Formula	Space group	Case	Method	Remark	Result
clean Cu(111) surface	-	P atom (bonded to 4 Cu of the surface) of reacted PCl3 (split into P (on Cu) and 3 × Cl (on Cu)), coverage = 1.14/nm2	r2SCAN on r2SCAN+rVV10 geometries	other products may be lower	initial-state Bader charge of P (no core hole) -0.27 e; Bader charge on P in the core-hole state, including the charge of the hole -0.59 e; Bader electrons gained by the adsorbate upon core-hole creation (overestimates the charge transfer) 1.32
zinc-blende InP	F-43m	S on P's site, charge +1, atom: P with 4 In at 2.54 to 2.58 Å, 4.2 Å from the defect	DFT-r2SCAN	-	ground-state partial charge on phosphorus from Bader analysis -0.82 e; Δq$_{Bader}$(P) relative to the pristine bulk 0.00 e
4H-SiC	P63mc	P on C's site next to interstitial C, 4H polytype, charge -1, on the C site with 4 Si at 1.88 to 1.90 Å, atom: P with 4 Si at 2.12 to 2.16 Å, part of the defect	DFT-r2SCAN	-	ground-state partial charge on phosphorus from Bader analysis -2.02 e
beta-Si$_3$N$_4$	-	phosphorus-phosphorus pair (PSi–PSi), charge 0, atom: P with 3 N at 1.72 to 1.77 Å, part of the defect	DFT-r2SCAN	-	ground-state partial charge on phosphorus from Bader analysis 1.98 e
α-quartz SiO$_2$	-	magnesium-phosphorus pair (MgSi–PSi), charge -1, atom: P with 4 O at 1.47 to 1.56 Å, part of the defect	DFT-r2SCAN	-	ground-state partial charge on phosphorus from Bader analysis 3.79 e